Simulation summary

RuSi (space group Pm-3m), I migration by the interstitial mechanism, at rest I takes a site of Si and pushes that atom out, under 1 bar each of HI and H2, as if the solution stayed dilute and no compound formed / RPBE + harmonic transition-state theory on rescaled r²SCAN geometries and vibrations (remark: not checked against measurements; the small cell strains the interstitial, raising its energy; the small cell strains the saddle, raising its energy; one saddle of the network is mostly a move of host atoms, with an assumed prefactor) / log10 permeability in atoms/(m·s) at 100 °C: -163.8 / log10 permeability in atoms/(m·s) at 400 °C: -83.3 / log10 permeability in atoms/(m·s) at 800 °C: -45.9
amorphous InZnO_x (In/Zn = 1/5), O atom (bonded to 3 Zn at 1.93 to 1.96 Å), sample 4, generated by quenching, no defect introduced / r²SCAN with semicore states (remark: such values missed their lab check; a learned potential made the glass; the sign means little, as η is near 1) / C_Q (e²qQ/h) of ¹⁷O: 4.26 MHz
GaN, Be–P complex (Be_i–P_N), net charge +2 e / DFT (r2SCAN) (remark: such values missed their lab check, which had only other elements) / initial-state Ga 2p core-level shift (CLS) in binding energy vs. pristine bulk, mean over 2 atoms 1.9 Å from the defect centre: 1.13 eV / Ga 2p initial-state CLS (binding-energy scale, perfect-crystal reference) of one atom at a distance of 2.5 Å from the defect centre: 1.47 eV / Ga 2p initial-state CLS (binding-energy scale, perfect-crystal reference) of one atom at a distance of 2.9 Å from the defect centre: 1.02 eV / Ga 2p initial-state CLS (binding-energy scale, perfect-crystal reference) of one atom at a distance of 3.0 Å from the defect centre: 0.77 eV / initial-state Ga 2p core-level shift (CLS) in binding energy vs. pristine bulk, mean over 2 atoms 3.4 Å from the defect centre: 1.24 eV / Ga 2p initial-state CLS (binding-energy scale, perfect-crystal reference) of one atom at a distance of 3.5 Å from the defect centre: 0.68 eV
HfSiO4 (amorphous), reaction Si-O + HCl → Si-Cl + H-O of one molecule with one Si-O bond, bond with min. E_TS among those tested / rev-vdW-DF2 on r²SCAN+rVV10 geometries (remark: barely checked against measurements; a learned potential made the glass; probably about 0.2 eV too low, to judge by coupled cluster on molecules; the search is unsure in glasses with a metal; the molecule may have easier ways to react; the attacked bond doesn't fully break; includes the molecule's move from another atom, where it may react more easily) / activation energy E_a from the lowest-energy pre-reaction state at the bond: 0.87 eV
interstitially incorporated O close to where the HfO2/SiO2 stack meets a strained Si0.5Ge0.5(001) layer pseudomorphic to Si, depth 0.8 Å into a-SiO2 above interface 1, the upper Si0.5Ge0.5(001) face, Si coordination 2 at charge 0 and 2 at charge -2 / hybrid DFT (HSE06) (remark: one site in one model; its rebonding leaves an atom further out short of a bond) / total spin magnetization in charge state -1: 1 Bohr magnetons / d_min of the O atom (bond to Si, q = -1): 1.652 Å / net atomic charge on the O atom from IAO population analysis, charge state -1: -0.93 e / largest local magnetic moment by Hirshfeld analysis, on Ge, charge state -1: 0.24 Bohr magnetons
Ti5Si3 (space group No. 193), Nb incorporated on the Ti sublattice, energetically preferred site among the inequivalent ones / DFT (r2SCAN) (remark: not checked against measurements) / heat of solution of niobium (references: bulk Nb and bulk Ti): 0.22 eV
the reaction Si3H8* → SiH3SiHSiH3* + H* on Si-terminated NbSi2(10-12) precovered with 5.2 I per nm², 1.53 nm² cell / harmonic transition-state theory on optB88-vdW//rev-vdW-DF2 (remark: the same calculation in rev-vdW-DF2 missed its lab check on clean surfaces' barriers; an adsorbed state may be short-lived; the layer rearranges into a higher form than its reference, and a lower one may exist) / log10(k_f/s⁻¹) at 200 °C: 6.3 / log10(k_f/s⁻¹) at 300 °C: 7.1 / log10(k_f/s⁻¹) at 400 °C: 7.7
reaction SiH4* + F* → SiH3* + HF* on Si-terminated MnP-type RhSi(011) (axes b < a < c) precovered with 10.1 F per nm², 1.58 nm² of surface per periodic cell / harmonic transition-state theory on RPBE//rev-vdW-DF2 (remark: the surface itself rearranges; the layer rearranges into a lower form than its reference; an adsorbed state may be short-lived; it may split as it lands; the layer has a lower arrangement that the search missed; the barrier may be too high, as the path starts above the reactants' lowest state; may include a further rebuilding of the surface) / base-10 logarithm of the per-site forward rate constant in s⁻¹ at 200 °C and unit coverages: -15.9 / base-10 logarithm of the per-site forward rate constant in s⁻¹ at 300 °C and unit coverages: -10.8 / base-10 logarithm of the per-site forward rate constant in s⁻¹ at 400 °C and unit coverages: -7.3
Pt_2 on hydroxylated m-HfO2(-111) (2.3 terminal and 2.3 bridging OH groups per nm²), lowest-energy structure found, unreacted with the surface / DFT-PBEsol (remark: the same calculation in r2SCAN+rVV10 missed its lab check; rests on an intact structure that is metastable against reacting with the surface; the program warned about an electronic state) / mean adsorption energy per atom relative to free atoms (positive = exothermic): 3.68 eV
amorphous SiO2 with 4.1 OH per nm², surface O atom (bonded to Si, and to Si of the adsorbate; 0.4 Å below the adsorbate-free surface's top heavy atom) beside the adsorbed product of the step O-SiHMe(OEt)* + H2O → O-SiHMe(OH)* + EtOH (earlier: SiHMe(OEt)2 binds at O-H and loses OEt as EtOH), coverage 0.69 per nm² / PBEsol ΔSCF on r²SCAN+rVV10 geometries (remark: its lab check passed, but had no case like this; one small patch, and a learned potential made the glass; the surface is metastable, as it has a lower form; the product may have lower forms) / O 1s core ionization energy (relative to the vacuum level of the surface with no adsorbate, calibrated using one experimental peak): 537.94 eV / O 1s core-level shift with respect to the substrate line: -0.22 eV
layered hexagonal AlN alloyed with Ca and Si (16.7% and 16.7% of the cation sublattice, respectively), flat layers imposed, epitaxially strained to the (0001) plane of the wurtzite phase at +3% biaxial strain, single Al32Ca8Si8N48 SQS / DFT (r2SCAN) (remark: not checked against measurements) / relative energy with respect to the wurtzite film: 320.1 meV per formula unit
interstitial H near the interface of SiO2 on the polar faces of 4H-SiC (model 3), 4.7 Å into the 4H-SiC from interface 2, the C face, (000-1), of 4H-SiC against SiO2, bonded to 1 C at charge +1, bonded to 3 Si at charge -1 / hybrid DFT (HSE06) (remark: one site in one model; a metastable level; this method missed its lab check; includes rebonding) / E_vert(0 → -1) − E_V in 4H-SiC: 2.07 eV / relaxation energy after the vertical transition from charge 0 to -1: 0.76 eV / E_vert(-1 → 0) − E_V in 4H-SiC: 0.65 eV / relaxation energy after the vertical transition from charge -1 to 0: 0.66 eV / ΔQ = (Σ m_i ΔR_i²)^½ between charge states 0 and -1: 3.4 amu^½ Å
Ti3SiC2 (space group No. 194), interstitial Re diffusion / DFT (r2SCAN) / q_Bader(Re) at the transition state: -1.40 e / m_Re at the TS: 0 Bohr magnetons / V_rel (saddle point): 15.8 Å3 / nearest rhenium-silicon distance at the transition state: 2.34 Å / nearest rhenium-titanium distance at the transition state: 2.52 Å
amorphous In-Ga-Zn-O (In:Ga:Zn = 3:1:2), O atom (of a hydroxyl; neighbours In at 2.14 Å (which has 6 O), In at 2.31 Å (6 O), In at 2.46 Å (6 O); H at 0.977 Å; 0.98 Å from the defect) at interstitial H (charge +1; as a hydroxyl; nearest metals In at 2.6 Å, In at 2.7 Å, In at 2.8 Å, Ga at 2.8 Å and In at 2.9 Å), broadening of 1 eV, energy axis shifted so the ZnO peak matches experiment / LAK with a full core hole on r²SCAN geometries (remark: such values missed their lab check; a learned potential made the glass) / rising-edge energy at 0.25 Mb in the O K-edge absorption spectrum: 533.36 eV / intensity-weighted mean energy of the O K-edge absorption (528–548 eV): 539.02 eV / oxygen K-edge absorption peak energy (1st of 2 peaks): 536.0 eV / O K-edge absorption peak energy (2nd of 2 peaks): 539.5 eV
InAlP2 (space group P-4m2), Sn on Al's site / DFT (r2SCAN) (remark: this charge state isn't settled) / nearest-neighbor Sn-P distance (charge state 0): 2.59 Å / off-center displacement of Sn (charge state 0): 0.15 Å
V_O near the orthorhombic HfO2(100)/amorphous Al2O3 interface, site 0.1 Å inside orthorhombic HfO2, counted from interface 2, coordinated to 1 Al and 2 Hf / hybrid DFT (HSE06) (remark: one site in one model) / total spin magnetization in charge state +2: 0.00 Bohr magnetons / shortest Al-Hf distance across the vacancy in charge state +2: 3.51 Å
F_O in a-Ga2O3, in place of an O atom that had three Ga nearest neighbors at 1.90, 1.90 and 1.98 Å / HISS (remark: a learned potential made the glass; not checked against measurements; one site in one model) / Fermi level, counted upwards from the conduction band minimum, at which the ion takes two electrons and parts into a neutral O vacancy and a distant ion (charge +1): -0.35 eV
Fe interstitial near the SiO2/Si(001) interface (model 2), 1.5 Å into the Si from interface 1, bonded to 4 O at charge +2, bonded to 6 Si at charge -2, Fermi level at the VBM of Si, against bcc Fe / hybrid DFT (HSE06) (remark: one site in one model; includes a wider rearrangement of the stack; its rebonding leaves an atom further out short of a bond; the defect moves or rebonds away from this site; a hybrid's energy for a metal is a doubtful reference; not checked against measurements) / defect formation energy in charge state -2: 5.88 eV
GaSb, Te–Si complex (Te_Sb–Si_Sb), charge 0, Cs symmetry, local vibrational mode: the 2nd highest of 3 / DFT (r2SCAN) / harmonic vibrational frequency shift on substituting ³⁰Si for the defect's ²⁸Si: -9.7 cm⁻¹
single Cr atom adsorbed at a close-packed step of Ag(100) / transition-state theory on RPBE with r²SCAN+rVV10's prefactor (remark: the same calculation in r2SCAN+rVV10 missed its lab check on barriers; the prefactor is assumed, and may be tenfold off) / k_ex,down per path (T = 25 °C): 3.3e+07 s⁻¹ / k_ex,down per path (T = 100 °C): 3.4e+08 s⁻¹ / k_ex,down per path (T = 250 °C): 4.7e+09 s⁻¹ / k_ex,down per path (T = 400 °C): 2e+10 s⁻¹
underdense amorphous InGaZnO4 of density 4.75 g/cm³, O atom (bonded to 2 Ga and 1 Zn; 3.63 Å from the defect) at an O vacancy holding two H (charge 0; as two H on metals; the missing O was bonded to 2 In, 1 Ga and 1 Zn; nearest metals In at 2.0 Å, Ga at 2.3 Å, Zn at 2.6 Å, In at 2.6 Å and Zn at 3.5 Å) / DFT (r2SCAN) (remark: not checked against measurements; a learned potential made the glass; includes a lasting rearrangement of the glass; with the core hole its sign may differ) / initial-state O 1s core-level binding energy shift relative to the O average in the defect-free film: 0.10 eV / ΔE_B(O 1s, initial state) with respect to the same site in the defect-free cell: 0.13 eV
intermediate of the gas-phase ligand exchange Rh(EtCp)(cod) + AlCl3 → Rh(cod)Cl + Al(EtCp)Cl2, singlet, with both the old and the new bonds; cod: 1,5-cyclooctadiene / PW6B95-D3(BJ)//ωB97X-D3(BJ) (remark: not checked against measurements) / relative enthalpy ΔH at 298 K (isolated reactants taken as zero): -54.0 kJ/mol
4H-SiC (space group No. 186), C–S complex (C_i–S_C), k-type C site, M = 1 μB (q = +3), M = 0 μB (q = +2), metastable structure at q = +2 / HISS (remark: the pair isn't bound at some charges; from an extrapolated curve; such barriers missed their lab check, and real ones can be far lower) / classical hole capture barrier at charge +2 from the configuration coordinate diagram: 0.01 eV
zincblende ZnS, Na incorporated on the Zn sublattice, charge -1, atom: S with 3 Zn at 2.28 Å and 1 Na at 2.55 Å, 2.6 Å from the defect / DFT (r2SCAN) / ground-state q_Bader(S): -1.02 e / defect-induced change in the Bader charge on sulfur: -0.08 e
uncovered (110) face of molybdenum, band of the antisymmetric Mo-C stretch of C bonded to three Mo and O (mixed with the skeletal bend at C bonded to three Mo and O; one mode per cell) at the reacting site after the step W(CO)6 → W(CO)5* + CO*, cell covering 1.1 square nanometres / rev-vdW-DF2 (remark: not checked against measurements; the product may have lower forms) / infrared intensity per cell for polarization perpendicular to the surface: 0.1 km/mol
lone N ad-atom on Ta(100) / RPBE (remark: the same calculation in r2SCAN+rVV10 missed its lab check on barriers) / hopping barrier along the easiest diffusion direction: 1.319 eV
gas-phase dissociative electron attachment e⁻ + MoCl5(OSiMe3) → MoCl4(OSiMe3)⁻ + Cl / ωB97M-V//ωB97X-D3(BJ) (remark: not checked against measurements; far from the other functionals) / thermochemical threshold at 0 K: -2.71 eV
InP (space group No. 216), ordered substitutional alloy with Sn occupying 1/8 of the In sites, electrically neutral F-43m cell of In7SnP8, tensile test along [111], fully relaxed apart from the imposed strain / DFT (r2SCAN) / volumetric strain at a tensile strain of 15%: 8.5 % / volumetric strain at a tensile strain of 17.5%: 10.7 % / volumetric strain at a tensile strain of 18.8%: 11.9 % / volumetric strain at a tensile strain of 20%: 13.3 %
antipolar ZrO2 (Pbca, No. 61) with 3.12% C occupancy of the anion positions and 3.12% of the O positions unoccupied to compensate, Zr32C2O60 periodic cell, no epitaxial constraint, relaxed lattice / r²SCAN+rVV10 (remark: not checked against measurements) / energy relative to the polar orthorhombic Pca2_1 phase: -5.9 meV per formula unit
Ru (space group No. 194), vanadium atoms randomly occupying ruthenium lattice sites, defect-to-lattice-site ratio 3.1:100 / DFT-PBEsol / d_min(V–V): 2.69 Å / closest V···Ru contact: 2.57 Å / d_min(Ru–Ru): 2.59 Å
reaction SiH3N(CH3)2* → N(CH3)2* + SiH3* on Co/Si-terminated CoSi(100) precovered with 3.4 N(CH3)2 per nm², 1.17 nm² of surface per periodic cell / harmonic transition-state theory on RPBE//rev-vdW-DF2 (remark: the layer rearranges into a higher form than its reference, and a lower one may exist; it may split as it lands; the barrier may be too high, as the path starts above the reactants' lowest state; may be too fast, as any rise to the separated fragments isn't counted; the reactant is unbound in this method, so this means little) / log10(k_f/s⁻¹) at 200 °C: -4.2 / log10(k_f/s⁻¹) at 300 °C: -1.2 / log10(k_f/s⁻¹) at 400 °C: 0.8
(010) face of orthorhombic NiSi (Pnma, b shortest), initially bare, with oxygen adsorbed at an areal density of 28.3 atoms nm⁻², removal of one surface atom as SiO(g), simulation cell with a 1.13 nm² cross-section parallel to the surface / RPBE//r²SCAN+rVV10 (remark: not checked against measurements; a rebuilt layer, which a real surface needn't reach; an upper bound; r2SCAN+rVV10's magnetism here may be an artefact; the starting surface has a lower form) / lowest-energy removal cost among the sites examined, any ligands taken off the surface: 5.07 eV